Relaxed structures from a DFT study of the reaction O-GaMe2* + MeNH2 → O-GaMe(NHMe)* + CH4 (co-reactant's ligand exchange; following O-H* + GaMe3 → O-GaMe2* + CH4; the grafted Ga is bonded to one O and one OH of the surface) on α-cristobalite SiO2(101) with 4.9 single silanols per nm²

They can include metastable forms, forms that only their symmetry keeps from distorting, and reference structures, such as a clean host or a free molecule. Many lattices were held, and may come from another functional. Learned potentials proposed many of the starting structures, and made any amorphous part.

A slab (3 C, 1 Ga, 26 H, 1 N, 64 O and 32 Si atoms), relaxed in r2SCAN+rVV10 with the first 40 atoms held:
127
Lattice="12.8567 0 0 -2.0524 12.6918 0 0 0 25" pbc="T T F"
H 7.08 2.814 6
H 3.353 5.987 6
H -0.375 9.16 6
H 8.755 12.333 6
H 1.73 0.184 6.474
H 10.859 3.357 6.474
H 7.132 6.53 6.474
H 3.405 9.703 6.474
O 5.86 1.102 7.332
O 2.133 4.275 7.332
O 11.262 7.448 7.332
O 7.535 10.621 7.332
Si 6.589 2.542 7.355
Si 2.862 5.715 7.355
Si -0.866 8.888 7.355
Si 8.264 12.061 7.355
Si 2.254 0.294 7.843
O 9.266 0.518 7.774
Si 11.383 3.467 7.843
O 5.539 3.691 7.774
Si 7.656 6.64 7.843
O 1.812 6.864 7.774
Si 3.929 9.813 7.843
O 10.942 10.037 7.774
O 0 2.816 7.898
O 9.129 5.989 7.898
O 5.402 9.162 7.898
O 1.675 12.335 7.898
Si 5.232 0.017 8.345
O 2.383 1.84 8.29
Si 1.505 3.19 8.345
O 11.512 5.013 8.29
Si 10.634 6.363 8.345
O 7.785 8.186 8.29
Si 6.907 9.536 8.345
O 4.058 11.358 8.29
O 7.806 2.577 8.414
O 4.078 5.75 8.414
O 0.351 8.923 8.414
O 9.48 12.096 8.414
Si 9.1 1.72 8.847
O 10.411 2.668 8.869
Si 5.379 4.891 8.852
O 6.681 5.848 8.866
Si 1.65 8.067 8.854
O 2.957 9.015 8.866
Si 10.779 11.241 8.853
O -0.773 12.193 8.868
O 5.299 0.658 9.815
O 1.541 3.793 9.848
O 10.681 6.994 9.829
O 6.918 10.162 9.835
O 8.851 1.159 10.339
O 5.188 4.307 10.344
O 1.436 7.503 10.353
O 10.563 10.697 10.361
O 9.26 5.263 11.2
O 1.84 11.622 11.203
Si 4.644 0.361 11.254
O 0.137 2.086 11.273
Si 0.928 3.501 11.309
Si 10.029 6.688 11.267
O 5.546 8.478 11.308
Si 6.306 9.909 11.308
O 3.603 1.557 11.569
O 8.997 7.869 11.637
O -0.116 4.682 11.682
O 5.292 11.103 11.691
Si 9.402 1.313 11.849
O 10.868 0.648 11.939
Si 5.69 4.486 11.873
Si 1.965 7.695 11.874
Si 11.094 10.824 11.884
O 3.429 7.041 12.036
O -0.274 10.243 12.027
O 7.171 3.866 12.07
O 9.569 2.869 12.282
Si 8.711 4.24 12.337
O 5.806 6.044 12.278
O 2.069 9.237 12.316
O 5.8 0.411 12.38
Si 12.367 1.06 12.359
O 11.193 6.672 12.393
Si 4.957 7.418 12.389
O 7.511 9.913 12.391
Si 1.266 10.65 12.384
O -1.705 12.366 12.41
O 2.074 3.487 12.451
Si 3.424 2.639 12.761
O 4.661 3.681 12.823
Si -0.312 5.866 12.763
O 0.939 6.876 12.835
Si 8.798 9.014 12.769
O 10.097 9.981 12.844
Si 5.064 12.26 12.811
O 8.401 0.55 12.853
O 8.891 4.961 13.796
O 1.461 11.401 13.778
O 12.456 1.689 13.858
O 5.017 8.028 13.888
H 12.365 2.642 13.976
H 3.599 0.925 14.121
O 3.259 1.834 14.168
H 9.764 4.868 14.196
O -0.546 5.122 14.207
H 8.634 7.357 14.247
H 5.865 8.334 14.228
O 8.505 8.313 14.206
O 4.868 11.657 14.298
H 3.98 11.338 14.496
H -1.198 12.25 14.499
H -0.897 9.163 14.727
H -0.209 5.571 14.987
H 0.65 8.444 15.198
H 1.726 0.613 15.334
N -0.732 12.37 15.398
C -0.093 9.201 15.469
Ga 0.782 10.961 15.503
H 12.401 0.386 16.335
H -0.51 8.932 16.443
H 10.661 11.336 16.498
C -1.733 12.324 16.482
H 2.421 12.668 16.489
C 2.069 11.678 16.795
H 2.945 11.028 16.886
H -1.237 12.493 17.438
H 1.636 11.772 17.795

A slab (3 C, 1 Ga, 26 H, 1 N, 64 O and 32 Si atoms), relaxed in r2SCAN+rVV10 with the first 40 atoms held:
127
Lattice="12.8567 0 0 -2.0524 12.6918 0 0 0 25" pbc="T T F"
H 7.08 2.814 6
H 3.353 5.987 6
H -0.375 9.16 6
H 8.755 12.333 6
H 1.73 0.184 6.474
H 10.859 3.357 6.474
H 7.132 6.53 6.474
H 3.405 9.703 6.474
O 5.86 1.102 7.332
O 2.133 4.275 7.332
O 11.262 7.448 7.332
O 7.535 10.621 7.332
Si 6.589 2.542 7.355
Si 2.862 5.715 7.355
Si -0.866 8.888 7.355
Si 8.264 12.061 7.355
Si 2.254 0.294 7.843
O 9.266 0.518 7.774
Si 11.383 3.467 7.843
O 5.539 3.691 7.774
Si 7.656 6.64 7.843
O 1.812 6.864 7.774
Si 3.929 9.813 7.843
O 10.942 10.037 7.774
O 0 2.816 7.898
O 9.129 5.989 7.898
O 5.402 9.162 7.898
O 1.675 12.335 7.898
Si 5.232 0.017 8.345
O 2.383 1.84 8.29
Si 1.505 3.19 8.345
O 11.512 5.013 8.29
Si 10.634 6.363 8.345
O 7.785 8.186 8.29
Si 6.907 9.536 8.345
O 4.058 11.358 8.29
O 7.806 2.577 8.414
O 4.078 5.75 8.414
O 0.351 8.923 8.414
O 9.48 12.096 8.414
Si 9.102 1.72 8.849
Si 5.381 4.895 8.848
Si 1.652 8.065 8.849
O 10.411 2.669 8.87
O 6.683 5.85 8.865
O 2.954 9.02 8.868
Si 10.775 11.239 8.853
O -0.774 12.189 8.87
O 5.229 0.637 9.843
O 1.545 3.792 9.842
O 10.69 6.986 9.833
O 6.954 10.184 9.82
O 8.861 1.164 10.346
O 5.203 4.325 10.345
O 1.468 7.462 10.338
O 10.527 10.676 10.347
O 9.291 5.232 11.202
O 5.53 8.473 11.195
Si 4.624 0.376 11.324
O 0.155 2.079 11.288
Si 0.931 3.504 11.302
Si 10.04 6.666 11.268
Si 6.307 9.894 11.263
O 1.779 11.656 11.292
O -0.126 4.687 11.644
O 8.992 7.835 11.635
O 5.28 11.074 11.638
O 3.627 1.58 11.738
O 10.882 0.641 11.946
Si 9.411 1.296 11.859
Si 5.719 4.526 11.866
Si 1.987 7.667 11.858
Si 11.073 10.786 11.867
O -0.31 10.15 11.951
O 7.186 3.876 12.071
O 3.462 7.049 12.076
O 9.569 2.847 12.321
Si 8.727 4.228 12.348
O 5.873 6.09 12.256
Si 5.002 7.447 12.336
O 2.08 9.22 12.257
O 5.824 0.368 12.41
Si 12.397 1.022 12.354
O 2.076 3.544 12.434
O 11.193 6.655 12.41
O 7.481 9.875 12.376
Si 1.202 10.581 12.367
O -1.681 12.329 12.366
Si -0.302 5.853 12.749
O 8.404 0.517 12.846
O 4.674 3.791 12.831
O 0.962 6.852 12.821
Si 8.776 8.987 12.755
O 10.07 9.955 12.835
Si 5.084 12.2 12.791
Si 3.437 2.747 12.86
O 8.903 4.965 13.801
O 5.17 8.16 13.797
O 1.286 11.175 13.83
O 12.514 1.624 13.865
H 12.311 2.557 13.997
H 6.074 8.18 14.144
H 9.768 4.868 14.217
O -0.543 5.152 14.213
H 8.665 7.339 14.247
O 8.428 8.273 14.18
H 4.8 10.532 14.224
O 4.915 11.491 14.241
O 3.355 2.234 14.37
H 2.76 1.513 14.723
H 0.184 5.213 14.838
H 1.183 0.194 14.89
Ga 1.159 11.675 15.538
N 1.917 0.278 15.587
H 4.899 1.686 16.161
H 6.436 0.795 16.288
H 1.103 1.932 16.611
H 3.37 11.137 16.552
C 1.43 0.906 16.812
C 5.744 1.456 16.81
H 2.223 9.811 16.823
C 2.344 10.897 16.839
H 6.252 2.387 17.061
H 0.593 0.368 17.269
H 2.239 0.963 17.546
H 5.404 0.976 17.729
H 2.153 11.266 17.846

A slab (3 C, 1 Ga, 26 H, 1 N, 64 O and 32 Si atoms), relaxed in r2SCAN+rVV10 with the first 40 atoms held:
127
Lattice="12.8567 0 0 -2.0524 12.6918 0 0 0 25" pbc="T T F"
H 7.08 2.814 6
H 3.353 5.987 6
H -0.375 9.16 6
H 8.755 12.333 6
H 1.73 0.184 6.474
H 10.859 3.357 6.474
H 7.132 6.53 6.474
H 3.405 9.703 6.474
O 5.86 1.102 7.332
O 2.133 4.275 7.332
O 11.262 7.448 7.332
O 7.535 10.621 7.332
Si 6.589 2.542 7.355
Si 2.862 5.715 7.355
Si -0.866 8.888 7.355
Si 8.264 12.061 7.355
Si 2.254 0.295 7.843
O 9.267 0.518 7.774
Si 11.383 3.467 7.843
O 5.539 3.691 7.774
Si 7.656 6.64 7.843
O 1.812 6.864 7.774
Si 3.929 9.813 7.843
O 10.941 10.037 7.774
O 0 2.816 7.898
O 9.129 5.989 7.898
O 5.402 9.162 7.898
O 1.675 12.335 7.898
Si 5.232 0.017 8.345
O 2.383 1.84 8.29
Si 1.505 3.19 8.345
O 11.512 5.013 8.29
Si 10.634 6.363 8.345
O 7.785 8.186 8.29
Si 6.907 9.536 8.345
O 4.058 11.358 8.29
O 7.806 2.577 8.414
O 4.078 5.75 8.414
O 0.351 8.923 8.414
O 9.481 12.096 8.414
Si 10.778 11.241 8.841
Si 9.104 1.717 8.857
O 10.407 2.674 8.864
Si 5.377 4.891 8.859
O 6.681 5.846 8.866
Si 1.649 8.068 8.853
O 2.958 9.015 8.868
O -0.772 12.191 8.867
O 5.288 0.663 9.816
O 1.55 3.831 9.824
O 10.644 6.994 9.833
O 6.943 10.149 9.836
O 10.548 10.667 10.332
O 8.923 1.135 10.354
O 5.17 4.333 10.362
O 1.422 7.522 10.359
O 0.085 2.16 11.216
O 1.834 11.642 11.217
Si 4.63 0.385 11.257
Si 0.891 3.564 11.266
O 9.217 5.334 11.283
Si 9.996 6.752 11.289
O 5.506 8.508 11.315
Si 6.308 9.917 11.298
O 3.579 1.573 11.566
O -0.114 4.782 11.606
O 5.298 11.134 11.617
O 8.993 7.963 11.652
Si -1.746 10.878 11.828
Si 9.413 1.339 11.888
Si 5.647 4.503 11.905
Si 1.937 7.713 11.882
O 3.4 7.066 12.048
O -0.282 10.227 11.983
O 10.892 0.731 12.114
O 7.128 3.897 12.101
O -1.62 12.437 12.232
O 9.517 2.906 12.263
O 5.742 6.057 12.34
O 2.051 9.255 12.347
O 5.789 0.427 12.383
Si 12.437 1.114 12.354
O 2.04 3.552 12.402
Si 8.666 4.274 12.391
O 11.183 6.77 12.395
Si 4.93 7.45 12.408
O 7.483 9.937 12.414
Si 1.238 10.67 12.38
Si 3.356 2.665 12.744
Si -0.361 5.896 12.747
O 4.617 3.675 12.842
Si 8.821 9.108 12.792
O 10.11 10.096 12.839
Si 5.052 12.254 12.765
O 8.386 0.544 12.853
O 0.89 6.929 12.858
O -0.194 1.796 13.818
O 1.35 11.398 13.794
O 8.814 4.918 13.874
O 5.132 8.044 13.906
H 3.247 0.927 14.132
O 3.032 1.875 14.131
H 4.988 8.985 14.068
H 0.7 1.715 14.182
H 9.712 5.027 14.212
O -0.682 5.19 14.179
H 0.088 8.476 14.227
O 4.791 11.499 14.184
H -0.379 4.283 14.306
O 8.755 8.486 14.285
H -1.244 9.41 14.274
H 8.053 7.854 14.473
H 3.866 11.496 14.462
N -0.452 9.094 14.835
H -1.408 12.123 15.447
Ga 0.722 10.709 15.468
H 2.701 9.096 15.64
H 11.269 7.483 15.658
C -0.963 8.315 15.987
C -0.581 11.999 16.155
H 1.938 0.286 16.301
C 2.265 9.841 16.313
H -0.119 7.931 16.561
H 11.301 8.974 16.621
H 3.044 10.571 16.555
H -1.004 11.696 17.116
H 2.006 9.338 17.248

A slab (3 C, 1 Ga, 26 H, 1 N, 64 O and 32 Si atoms), relaxed in r2SCAN+rVV10 with the first 40 atoms held:
127
Lattice="12.8567 0 0 -2.0524 12.6918 0 0 0 25" pbc="T T F"
H 7.08 2.814 6
H 3.353 5.987 6
H -0.375 9.16 6
H 8.755 12.333 6
H 1.73 0.184 6.474
H 10.859 3.357 6.474
H 7.132 6.53 6.474
H 3.405 9.703 6.474
O 5.86 1.102 7.332
O 2.133 4.275 7.332
O 11.262 7.448 7.332
O 7.535 10.621 7.332
Si 6.589 2.542 7.355
Si 2.862 5.715 7.355
Si -0.866 8.888 7.355
Si 8.264 12.061 7.355
Si 2.254 0.295 7.843
O 9.267 0.518 7.774
Si 11.383 3.467 7.843
O 5.539 3.691 7.774
Si 7.656 6.64 7.843
O 1.812 6.864 7.774
Si 3.929 9.813 7.843
O 10.941 10.037 7.774
O 0 2.816 7.898
O 9.129 5.989 7.898
O 5.402 9.162 7.898
O 1.675 12.335 7.898
Si 5.232 0.017 8.345
O 2.383 1.84 8.29
Si 1.505 3.19 8.345
O 11.512 5.013 8.29
Si 10.634 6.363 8.345
O 7.785 8.186 8.29
Si 6.907 9.536 8.345
O 4.058 11.358 8.29
O 7.806 2.577 8.414
O 4.078 5.75 8.414
O 0.351 8.923 8.414
O 9.481 12.096 8.414
Si 9.109 1.722 8.846
Si 10.775 11.237 8.85
O 10.408 2.68 8.865
Si 5.377 4.889 8.855
O 6.679 5.848 8.866
Si 1.651 8.069 8.858
O 2.959 9.016 8.866
O -0.774 12.188 8.867
O 5.29 0.636 9.832
O 1.539 3.832 9.824
O 10.663 7.009 9.822
O 6.899 10.158 9.838
O 8.943 1.145 10.345
O 5.184 4.291 10.345
O 10.511 10.665 10.335
O 1.451 7.535 10.373
O 0.106 2.134 11.22
O 9.162 5.359 11.205
O 1.785 11.619 11.196
Si 4.599 0.35 11.261
Si 0.882 3.557 11.266
Si 9.978 6.757 11.254
O 5.482 8.513 11.323
Si 6.261 9.934 11.301
O 3.57 1.561 11.559
O -0.147 4.755 11.611
O 8.972 7.971 11.598
O 5.259 11.15 11.661
Si 11.059 10.839 11.849
Si 9.434 1.393 11.866
Si 5.647 4.482 11.886
Si 1.9 7.726 11.918
O -0.334 10.189 11.956
O 10.89 0.764 12.148
O 7.135 3.902 12.132
O 9.55 2.962 12.224
O 3.373 7.109 12.161
O 5.732 6.05 12.26
O -1.658 12.398 12.252
O 5.736 0.384 12.42
Si 12.451 1.101 12.368
O 2.041 3.556 12.395
Si 8.676 4.314 12.351
O 11.131 6.736 12.39
Si 4.928 7.44 12.412
O 1.997 9.266 12.401
O 7.444 9.968 12.407
Si 1.161 10.675 12.378
Si 3.349 2.655 12.733
Si -0.4 5.881 12.748
O 8.365 0.643 12.818
O 4.618 3.66 12.83
O 0.86 6.891 12.844
Si 8.755 9.086 12.753
O 10.035 10.068 12.843
Si 5.06 12.316 12.77
O 1.249 11.48 13.749
O -0.152 1.787 13.828
O 8.907 5.002 13.814
O 5.122 8.037 13.916
H 3.248 0.925 14.135
H 0.768 1.753 14.138
O 3.013 1.87 14.12
H 9.818 4.965 14.142
O -0.749 5.155 14.166
H 6.04 8.159 14.199
O 8.399 8.362 14.17
H -0.395 4.267 14.3
H 8.761 7.479 14.318
O 4.92 11.686 14.275
H -0.079 8.587 14.71
H 2.866 9.017 14.685
H 5.736 11.696 14.783
H 3.595 10.416 15.026
H -1.265 9.751 15.305
N 2.911 9.747 15.392
C -0.276 9.324 15.495
Ga 1.091 10.732 15.494
H 4.354 8.672 16.536
H -0.322 8.795 16.451
H 2.356 12.677 16.573
H 2.67 0.271 16.662
C 3.394 9.176 16.662
C 1.391 12.195 16.761
H 2.664 8.455 17.034
H 3.495 9.975 17.397
H 1.377 11.853 17.799

A slab (3 C, 1 Ga, 26 H, 1 N, 64 O and 32 Si atoms), relaxed in r2SCAN+rVV10 with the first 40 atoms held:
127
Lattice="12.8567 0 0 -2.0524 12.6918 0 0 0 25" pbc="T T F"
H 7.08 2.814 6
H 3.353 5.987 6
H -0.375 9.16 6
H 8.755 12.333 6
H 1.73 0.184 6.474
H 10.859 3.357 6.474
H 7.132 6.53 6.474
H 3.405 9.703 6.474
O 5.86 1.102 7.332
O 2.133 4.275 7.332
O 11.262 7.448 7.332
O 7.535 10.621 7.332
Si 6.589 2.542 7.355
Si 2.862 5.715 7.355
Si -0.866 8.888 7.355
Si 8.264 12.061 7.355
Si 2.254 0.295 7.843
O 9.267 0.518 7.774
Si 11.383 3.467 7.843
O 5.539 3.691 7.774
Si 7.656 6.64 7.843
O 1.812 6.864 7.774
Si 3.929 9.813 7.843
O 10.941 10.037 7.774
O 0 2.816 7.898
O 9.129 5.989 7.898
O 5.402 9.162 7.898
O 1.675 12.335 7.898
Si 5.232 0.017 8.345
O 2.383 1.84 8.29
Si 1.505 3.19 8.345
O 11.512 5.013 8.29
Si 10.634 6.363 8.345
O 7.785 8.186 8.29
Si 6.907 9.536 8.345
O 4.058 11.358 8.29
O 7.806 2.577 8.414
O 4.078 5.75 8.414
O 0.351 8.923 8.414
O 9.481 12.096 8.414
Si 9.105 1.72 8.85
O 10.409 2.674 8.866
Si 5.378 4.892 8.858
O 6.682 5.846 8.867
Si 1.651 8.07 8.863
O 2.96 9.015 8.864
Si 10.774 11.237 8.85
O -0.774 12.187 8.868
O 5.305 0.64 9.827
O 1.532 3.804 9.839
O 10.662 7 9.825
O 6.936 10.171 9.825
O 8.903 1.151 10.348
O 10.501 10.671 10.337
O 5.177 4.336 10.365
O 1.453 7.555 10.385
Si 4.596 0.352 11.243
O 0.055 2.137 11.248
O 9.193 5.317 11.212
O 5.493 8.472 11.224
O 1.75 11.639 11.162
Si 0.869 3.54 11.283
Si 9.98 6.734 11.256
Si 6.263 9.9 11.258
O 3.581 1.581 11.521
O -0.125 4.767 11.625
O 8.954 7.933 11.593
O 5.23 11.095 11.591
Si 9.369 1.355 11.884
Si 5.627 4.519 11.912
Si 1.892 7.772 11.936
Si 11.025 10.839 11.859
O -0.361 10.206 11.974
O 10.835 0.732 12.127
O 7.114 3.94 12.153
O 3.37 7.166 12.174
O 9.485 2.916 12.284
O 5.701 6.077 12.339
O -1.708 12.398 12.282
O 5.726 0.355 12.41
Si 12.382 1.092 12.378
O 2.022 3.505 12.422
Si 8.666 4.304 12.371
O 11.131 6.736 12.391
Si 4.925 7.492 12.393
O 1.981 9.319 12.393
O 7.418 9.929 12.39
Si 1.135 10.712 12.363
Si 3.36 2.64 12.725
Si 8.73 9.052 12.746
Si 5.025 12.218 12.738
O 8.308 0.57 12.817
O 4.598 3.678 12.842
Si -0.389 5.898 12.755
O 10.005 10.042 12.838
O 0.852 6.928 12.852
O 1.196 11.584 13.698
O -0.269 1.779 13.846
O 8.904 5.022 13.821
O 5.174 8.242 13.827
H 3.115 0.804 13.911
O 3.141 1.771 14.093
H 9.814 4.985 14.151
O -0.735 5.172 14.175
H 6.089 8.219 14.15
O 8.375 8.314 14.156
H 4.876 10.513 14.169
O 4.864 11.482 14.188
H 0.588 1.626 14.263
H -0.392 4.279 14.303
H 8.678 7.402 14.257
H 3.471 12.169 15.338
H 1.181 8.603 15.373
H 2.829 9.223 15.389
H 4.466 0.692 15.644
Ga 1.137 11.147 15.55
H -1.33 11.789 15.682
C 1.839 9.342 15.84
N 2.699 12.454 15.95
H 1.724 0.426 16.285
C -0.453 12.03 16.291
H 1.911 9.091 16.902
H -0.672 11.724 17.317
C 3.151 12.485 17.352
H 6.037 0.484 17.497
H 3.469 11.483 17.645
H 4.375 0.094 17.994

A slab (3 C, 1 Ga, 26 H, 1 N, 64 O and 32 Si atoms), relaxed in r2SCAN+rVV10 with the first 40 atoms held:
127
Lattice="12.8567 0 0 -2.0524 12.6918 0 0 0 25" pbc="T T F"
H 7.08 2.814 6
H 3.353 5.987 6
H -0.375 9.16 6
H 8.755 12.333 6
H 1.73 0.184 6.474
H 10.859 3.357 6.474
H 7.132 6.53 6.474
H 3.405 9.703 6.474
O 5.86 1.102 7.332
O 2.133 4.275 7.332
O 11.262 7.448 7.332
O 7.535 10.621 7.332
Si 6.589 2.542 7.355
Si 2.862 5.715 7.355
Si -0.866 8.888 7.355
Si 8.264 12.061 7.355
Si 2.254 0.294 7.843
O 9.266 0.518 7.774
Si 11.383 3.467 7.843
O 5.539 3.691 7.774
Si 7.656 6.64 7.843
O 1.812 6.864 7.774
Si 3.929 9.813 7.843
O 10.942 10.037 7.774
O 0 2.816 7.898
O 9.129 5.989 7.898
O 5.402 9.162 7.898
O 1.675 12.335 7.898
Si 5.232 0.017 8.345
O 2.383 1.84 8.29
Si 1.505 3.19 8.345
O 11.512 5.013 8.29
Si 10.634 6.363 8.345
O 7.785 8.186 8.29
Si 6.907 9.536 8.345
O 4.058 11.358 8.29
O 7.806 2.577 8.414
O 4.078 5.75 8.414
O 0.351 8.923 8.414
O 9.48 12.096 8.414
Si 10.778 11.242 8.842
Si 9.105 1.717 8.857
O 10.408 2.674 8.865
Si 5.377 4.891 8.859
O 6.681 5.846 8.867
Si 1.649 8.068 8.853
O 2.958 9.015 8.868
O -0.772 12.191 8.868
O 5.289 0.663 9.817
O 1.549 3.83 9.825
O 10.644 6.993 9.833
O 6.944 10.15 9.836
O 10.549 10.666 10.332
O 8.922 1.137 10.355
O 5.169 4.336 10.363
O 1.422 7.524 10.36
O 0.078 2.166 11.218
O 1.829 11.646 11.218
Si 4.628 0.388 11.256
Si 0.889 3.567 11.267
O 9.215 5.339 11.288
Si 9.996 6.755 11.29
O 5.507 8.511 11.316
Si 6.309 9.92 11.297
O 3.581 1.578 11.565
O -0.112 4.788 11.607
O 8.996 7.971 11.65
O 5.299 11.137 11.616
Si -1.746 10.879 11.829
Si 9.412 1.342 11.889
Si 5.646 4.506 11.905
Si 1.937 7.718 11.881
O 3.4 7.068 12.047
O -0.282 10.228 11.989
O 10.89 0.733 12.117
O 7.127 3.899 12.102
O -1.622 12.439 12.227
O 9.516 2.909 12.263
O 5.742 6.061 12.341
O 2.055 9.259 12.346
O 5.787 0.428 12.384
Si 12.435 1.116 12.355
O 2.038 3.551 12.405
Si 8.664 4.277 12.394
O 11.183 6.774 12.396
Si 4.93 7.453 12.408
O 7.483 9.941 12.414
Si 1.239 10.673 12.381
Si 3.356 2.668 12.744
Si -0.359 5.902 12.749
O 4.614 3.68 12.843
Si 8.821 9.112 12.792
O 10.111 10.099 12.842
Si 5.052 12.257 12.764
O 8.384 0.549 12.854
O 0.892 6.935 12.86
O -0.194 1.791 13.822
O 1.353 11.399 13.797
O 8.809 4.916 13.879
O 5.132 8.047 13.906
H 3.255 0.929 14.131
O 3.037 1.876 14.131
H 4.988 8.988 14.065
H 0.7 1.706 14.187
H 9.705 5.026 14.22
O -0.678 5.201 14.183
O 4.793 11.5 14.183
H -0.358 4.3 14.319
H 0.112 8.46 14.268
O 8.752 8.487 14.283
H -1.21 9.407 14.252
H 8.034 7.876 14.478
H 3.867 11.491 14.46
N -0.44 9.096 14.846
H -1.424 12.101 15.444
Ga 0.725 10.719 15.475
H 11.234 7.514 15.66
H 2.72 9.126 15.661
C -1 8.346 15.995
C -0.59 12.004 16.147
H 1.917 0.3 16.268
C 2.272 9.868 16.331
H -0.181 7.964 16.605
H 11.249 9.024 16.594
H 3.042 10.606 16.576
H -1 11.714 17.117
H 2.013 9.362 17.265

A slab (2 C, 1 Ga, 21 H, 64 O and 32 Si atoms), relaxed in r2SCAN+rVV10 with the first 40 atoms held:
120
Lattice="12.8567 0 0 -2.0524 12.6918 0 0 0 25" pbc="T T F"
H 7.08 2.814 6
H 3.353 5.987 6
H -0.375 9.16 6
H 8.755 12.333 6
H 1.73 0.184 6.474
H 10.859 3.357 6.474
H 7.132 6.53 6.474
H 3.405 9.703 6.474
O 5.86 1.102 7.332
O 2.133 4.275 7.332
O 11.262 7.448 7.332
O 7.535 10.621 7.332
Si 6.589 2.542 7.355
Si 2.862 5.715 7.355
Si -0.866 8.888 7.355
Si 8.264 12.061 7.355
Si 2.254 0.294 7.843
O 9.266 0.518 7.774
Si 11.383 3.467 7.843
O 5.539 3.691 7.774
Si 7.656 6.64 7.843
O 1.812 6.864 7.774
Si 3.929 9.813 7.843
O 10.942 10.037 7.774
O 0 2.816 7.898
O 9.129 5.989 7.898
O 5.402 9.162 7.898
O 1.675 12.335 7.898
Si 5.232 0.017 8.345
O 2.383 1.84 8.29
Si 1.505 3.19 8.345
O 11.512 5.013 8.29
Si 10.634 6.363 8.345
O 7.785 8.186 8.29
Si 6.907 9.536 8.345
O 4.058 11.358 8.29
O 7.806 2.577 8.414
O 4.078 5.75 8.414
O 0.351 8.923 8.414
O 9.48 12.096 8.414
Si 9.102 1.72 8.85
Si 10.774 11.239 8.849
O 10.411 2.67 8.868
Si 5.379 4.893 8.851
O 6.683 5.847 8.866
Si 1.652 8.069 8.856
O 2.958 9.018 8.866
O -0.774 12.188 8.869
O 5.277 0.629 9.835
O 1.539 3.784 9.848
O 10.689 6.985 9.833
O 6.945 10.18 9.822
O 8.863 1.164 10.344
O 5.184 4.326 10.349
O 10.513 10.673 10.339
O 1.46 7.529 10.37
O 9.274 5.24 11.198
O 5.53 8.469 11.211
Si 4.641 0.36 11.293
O 0.141 2.092 11.32
Si 0.93 3.508 11.314
Si 10.03 6.67 11.266
Si 6.297 9.896 11.267
O 1.791 11.643 11.263
O 3.63 1.578 11.621
O 8.985 7.844 11.625
O 5.269 11.078 11.639
O -0.105 4.709 11.656
Si 9.404 1.303 11.862
Si 5.693 4.515 11.875
Si 1.96 7.725 11.899
O -0.328 10.167 11.949
Si 11.05 10.798 11.857
O 10.873 0.65 11.963
O 7.168 3.885 12.066
O 3.435 7.105 12.104
O 9.554 2.857 12.314
Si 8.71 4.235 12.344
O 5.816 6.076 12.28
O 5.804 0.362 12.415
Si 12.385 1.031 12.388
O 2.09 3.531 12.438
O 11.18 6.657 12.41
Si 4.985 7.458 12.359
O 2.033 9.265 12.374
O 7.474 9.88 12.378
Si 1.167 10.644 12.384
O -1.698 12.333 12.362
O 8.386 0.529 12.839
Si 3.435 2.685 12.791
O 4.662 3.74 12.838
Si -0.312 5.867 12.763
O 0.938 6.882 12.842
Si 8.766 8.988 12.751
O 10.058 9.96 12.831
Si 5.076 12.202 12.798
O 8.88 4.976 13.795
O 5.164 8.168 13.818
O 1.173 11.393 13.804
O 12.496 1.613 13.899
H 12.327 2.55 14.043
H 3.318 0.998 14.216
O 3.287 1.965 14.229
H 9.728 4.85 14.237
O -0.557 5.156 14.219
H 8.659 7.335 14.242
H 6.066 8.2 14.167
O 8.436 8.273 14.178
O 4.931 11.505 14.25
H 4.743 10.56 14.262
H -1.333 9.065 14.78
H 0.147 5.234 14.868
H 0.335 8.486 14.883
Ga 0.215 10.98 15.324
C -0.404 9.138 15.354
H 1.498 0.578 15.996
H -0.601 8.8 16.373
C 0.09 12.529 16.478
H 3.123 0.295 16.621
H -0.333 12.273 17.45
